First-principles data

Compound; System; Method; Remark; Lower-bound log10 uptake selectivity (rate on bare Ge over rate on SiO2) at 400 °C; Lower-bound log10 uptake selectivity (rate on bare Ge over rate on SiO2) at 500 °C; Lower-bound log10 uptake selectivity (rate on bare Ge over rate on SiO2) at 600 °C; Upper limit of the log10 uptake rate ratio, bare Ge vs. SiO2, at 400 °C; Upper limit of the log10 uptake rate ratio, bare Ge vs. SiO2, at 500 °C; Upper limit of the log10 uptake rate ratio, bare Ge vs. SiO2, at 600 °C
clean germanium (100) with p(2×2) buckled dimers versus amorphous SiO2 with OH groups at a density of 4.1 nm⁻²; initial uptake of (tert-butyl)phosphine with no inhibitor, P_prec = 10 Pa; transition-state theory on r²SCAN+rVV10 (no better than guessing on published processes); "this method missed its lab check on sticking probabilities; first steps on ideal surfaces, not a film's selectivity; one patch of a glass that a learned potential made; the limits are for a further step that takes 1 s or no time; the slab has a lower form; this approach missed its lab check on selectivity; uptake on SiO2 may be too low; uptake on bare Ge may be too low"; 14.0; 10.6; 8.1; 20.4; 18.1; 16.2